[HISS+SOC] Al4Pt4Ba, thin (101)-oriented layer, about 8 Å thick (on the ordered crystal's own axes), with In for the outermost Al: work function = 4.36 eV